With PBEsol, we obtain for the (010) surface of CSi7 [Cm] (5.4 Å film) an E_vac − EF of 4.99 eV.
Calculations on the (11-20) surface of PtCuAl3 [P3m1] (4.2 Å film) with PBE yield an E_vac − EF of 4.65 eV.
With PBEsol, we obtain for the TiGeSi (001) surface [C2/c, no. 15] (d_slab = 10.9 Å) an E_vac − EF of 4.03 eV.
With RPBE, we obtain for the (010) surface of TaW [Cmmm] (4.6 Å film) an E_vac − EF of 4.58 eV.
With LDA, we obtain for the DyLaCdZn (110) surface [F-43m, no. 216] (d_slab = 5.2 Å) an E_vac − EF of 3.38 eV.
With revPBE, we obtain for the SrAgCoAs₂ (100) surface [P4/nmm, no. 129] (d_slab = 8.7 Å) an E_vac − EF of 3.66 eV.
With PBEsol, we obtain for the (111) surface of α-Sn [Fd-3m] (15.1 Å film, hydrogen-capped) an E_vac − EF of 4.50 eV.
With PBE+D3(BJ), we obtain for a two-dimensional (2D) nanosheet of niobium(IV) sulfide [R-3m, no. 166] (2-layer) an E_vac − EF of 5.35 eV.
With PBEsol, we obtain for a two-dimensional (2D) nanosheet of WZrSe₄ an E_vac − EF of 5.55 eV.
With LDA, we obtain for the (001) surface of MgPb [Pmma] (5.3 Å film) an E_vac − EF of 3.96 eV.
Calculations on the Sc₄AlN₅ (100) surface [C2/m, no. 12] (d_slab = 13.5 Å) with r2SCAN yield an E_vac − EF of 3.05 eV.
With LDA, we obtain for the HfZrWN₃ (010) surface [Imm2, no. 44] (d_slab = 4.5 Å) an E_vac − EF of 2.86 eV.
Calculations on the LaFe₂P₂ (101) surface [I4/mmm, no. 139] (d_slab = 3.6 Å) with PBEsol (remark: doubtful) yield an E_vac − EF of 4.55 eV.
Calculations on the orthorhombic palladium monosilicide (001) surface (d_slab = 12.2 Å) with PBEsol yield an E_vac − EF of 4.62 eV.
With LDA, we obtain for a two-dimensional (2D) nanosheet of VSn₂S₃Se₃ [Cm, no. 8] (1-layer-thick film) an E_vac − EF of 5.68 eV.
With LDA, we obtain for the molybdenum tetraboride (110) surface [Immm, no. 71] (d_slab = 7.6 Å) an E_vac − EF of 5.29 eV.
With LDA, we obtain for the Ta₂NbC₃ (010) surface [Immm, no. 71] (d_slab = 6.7 Å) an E_vac − EF of 3.96 eV.
With PBEsol, we obtain for the nickel monosilicide (110) surface [Pmmn, no. 59] (d_slab = 4.4 Å) an E_vac − EF of 5.03 eV. Measurements on NiSi (Pnma) find a work function of 4.82 eV.
Calculations on a (111) film of Co (about 8 Å thick, with Rh for the outermost Co) with LDA yield an E_vac − EF of 5.57 eV.
With PBE, we obtain for the (11-20) surface of FeNiTe2 [P-3m1] (7.8 Å film) (remark: doubtful) an E_vac − EF of 4.19 eV.
Calculations on the LiCd (311) surface [Fd-3m, no. 227] (d_slab = 7.8 Å) with SCAN yield an E_vac − EF of 3.61 eV.
With PBEsol, we obtain for the dizirconium silicide (101) surface [I4/mcm, no. 140] (d_slab = 6.2 Å) an E_vac − EF of 3.35 eV.
Calculations on the Co₂GeSi (100) surface [P2₁, no. 4] (d_slab = 13.6 Å) with PBE yield an E_vac − EF of 4.50 eV.
With PBE, we obtain for the Pd₆Ge₂Si (10-10) surface [P-62m, no. 189] (d_slab = 11.6 Å) an E_vac − EF of 4.63 eV.
With r2SCAN, we obtain for the RuIr₅ (010) surface [C2/m, no. 12] (d_slab = 16.2 Å) an E_vac − EF of 4.85 eV.
Calculations on the (100) surface of NbW2Mo3 [C2/m] (9.5 Å film) with r2SCAN yield an E_vac − EF of 4.05 eV.
Calculations on the (100) surface of HfSiSe [P4/nmm] (5.4 Å film) with r2SCAN yield an E_vac − EF of 4.51 eV.
Calculations on a neutral O vacancy in a sheet of NbO2 (under +1% of biaxial strain in its plane, 36-atom cell) with r2SCAN (remark: doubtful) yield an E_vac − EF of 6.47 eV.
Calculations on the AlCu (11-20) surface [P-6m2, no. 187] (d_slab = 13.8 Å) with r2SCAN yield an E_vac − EF of 4.18 eV.
With PBEsol, we obtain for the (010) surface of Pd3P [Pnma] (11.1 Å film) an E_vac − EF of 4.55 eV.
Calculations on a (10-10) film of ZrN (about 8 Å thick, with Ta for the outermost Zr) with PBEsol yield an E_vac − EF of 3.86 eV.
With rev-vdW-DF2, we obtain for a two-dimensional (2D) nanosheet of PdPtSTe [R3m, no. 160] (1-layer-thick film) (remark: doubtful) an E_vac − EF of 5.79 eV.